Calculated properties

monoclinic HfSnS3 [P2_1/m, No. 11]; HSE06+D3; calculated energy gap: 1.2 eV
ZrTiGe [P4/nmm], no spin; DFT (r2SCAN); calculated energy gap: 0.0 eV
monoclinic TiAs2O7 [P2_1/c, No. 14]; hybrid DFT (HSE06); calculated energy gap: 4.9 eV
monoclinic CsMgScSe2S [P2_1/m, No. 11]; hybrid DFT (HSE06); calculated energy gap: 2.8 eV
LiSrLa3ZnSb2O12 [P21]; hybrid DFT (HSE06); calculated energy gap: 5.0 eV
tetragonal Ba2TiO4 [I4/mmm, No. 139]; an optimally tuned hybrid with spin-orbit coupling; calculated energy gap: 3.6 eV
monoclinic Hf8C4N3 [C2/m, No. 12]; r2SCAN+rVV10; calculated energy gap: 0.0 eV
orthorhombic MgSO4 [Cmcm, No. 63]; DD-RSH-CAM; calculated energy gap: 10.7 eV
monoclinic SrBiO3 [P2_1/c, No. 14]; hybrid DFT (HSE06); calculated energy gap: 1.2 eV
Cu2HfCl6 [R-3]; HSE06+D3; calculated energy gap: 3.6 eV
α-SeO2; DD-RSH-CAM with spin-orbit coupling; calculated energy gap: 6.7 eV
orthorhombic Ac2HfSe5 [Pnma, No. 62]; hybrid DFT (HSE06); calculated energy gap: 1.7 eV
BaCa7Te8F48 [I4mm]; r2SCAN0; calculated energy gap: 7.0 eV
orthorhombic RbCuO2 [Cmcm, No. 63]; hybrid DFT (HSE06); calculated energy gap: 3.0 eV
monoclinic Lu5MgSc5SiO18 [Cm, No. 8]; r2SCAN0; calculated energy gap: 5.8 eV
rock-salt SrPo; hybrid DFT (HSE06); calculated energy gap: 2.2 eV